crystal & space group & system & functional & remark & net magnetic moment μ [μB/atom] & lab value \\
\hline
LaYFe2O6 & P4/mmm & - & RPBE & - & 0.60 & - \\
Co3NiSiGe & Pm & +4.5% biaxial strain in the (010) plane & PBE & - & 0.28 & - \\
Ni3TeO6 & R3 & - & PBEsol & - & 0.20 & - \\
spinel O4V3 & - & -2.4% equibiaxial strain in (001) & MS2 & - & 1.00 & - \\
Cr2SbTe & P-6m2 & +2.4% biaxial strain in the (0001) plane, other dimensions held & AM05 & - & 1.53 & - \\
Co2RuSi & No. 225 & lattice parameters set to Co2MnSi values & WC & - & 0.80 & - \\
LaMnO3 & Pnma & +1.6% biaxial strain in the (001) plane & optB86b-vdW & - & 0.80 & - \\
CuAu-type NiPt & - & ferromagnetic configuration & r2SCAN & - & 0.64 & NiPt (disordered, Fm-3m): saturation moment per atom 0.25 μB (disordered, vibrating sample magnetometer) \\
Mg8Ni3Pt3Si2 & No. 155 & - & PBE & - & 0.00 & - \\
AgCrS2 & No. 166 & lattice parameters set to AuCrS2 values & PBE & - & 0.00 & - \\
CuCo2O4 & Fd-3m & +1.6% biaxial strain in the (001) plane & LDA & - & 0.13 & - \\
O4TaV & No. 65 & - & HSE03 & - & 0.33 & - \\
S4SnV & No. 65 & at a pressure of 3 GPa & PBE & - & 0.18 & - \\
Fe4Se3Te & No. 25 & (001) in-plane biaxial strain of +2%, no out-of-plane cell relaxation & PBEsol & - & 1.00 & - \\
AlFePtRh & No. 47 & at a pressure of 1.5 GPa & optB88-vdW & - & 0.95 & - \\
antiperovskite Fe3MnN & - & - & PBEsol & - & 1.91 & - \\
Co3Ru & No. 65 & - & PBE & - & 1.18 & - \\
SeTe3VW & No. 156 & - & rev-vdW-DF2 & - & 0.14 & - \\
FeMn2Ni & No. 123 & - & PBEsol & not the ground state; doubtful & 0.04 & - \\
CrN2Zr & No. 123 & +2.25% equibiaxial strain in (001) & r2SCAN & - & 0.81 & - \\
S9SeSn4V & No. 156 & +2.4% equibiaxial strain in (0001) & PBE+D3(BJ) & - & 0.07 & - \\
PbMn2SeTe2 & Imm2 & - & PBEsol & - & 1.66 & - \\
MnTe & No. 63 & +2.4% uniaxial strain parallel to [010] & LDA & - & 0.00 & - \\
scacchite (Cl2Mn) & No. 166 & - & PBE+U & not the ground state & 1.67 & - \\
AlCuMnZn & No. 99 & +2.25% shear deformation between [100] and [001] & PBE & - & 0.60 & - \\
VPb3 & Pm-3n & - & PBE & - & 0.78 & - \\
DyFe4Lu & No. 216 & -2.4% equibiaxial strain in (001) & PBEsol & - & 0.09 & - \\
Mn3NZn & No. 221 & -3% equibiaxial strain in (001) & LDA & - & 0.57 & - \\
Fe3Si & Fm-3m & - & RPBE & - & 1.31 & saturation moment per atom 1.15 μB (D0_3, polycrystal, 300 K, MPMS magnetometry) \\
CoNiPdPt & No. 65 & +0.5% uniaxial strain parallel to [001] & WC & - & 0.80 & - \\
Al8LaMn4 & No. 139 & - & PBEsol & - & 0.65 & - \\
Fe2Co2Pd & I4mm & +2.25% biaxial strain in the (100) plane & LDA & - & 1.75 & - \\